{"formula": "saddle point for the gas-phase RuCl₄ + GeH₄ → RuHCl₃ + GeH₃Cl ligand-exchange reaction", "case": "via the spin-singlet route", "xc": "ωB97X-D3(BJ)", "remark": "spin-contaminated", "Ru-Cl distance (breaking bond) [Å]": 2.32, "Ru-Cl Mayer bond order (breaking bond)": 0.90, "Ge-H distance (breaking bond) [Å]": 1.78, "Ge-H Mayer bond order (breaking bond)": 0.31, "Ru-H distance (forming bond) [Å]": 1.60, "Ru-H Mayer bond order (forming bond)": 0.63}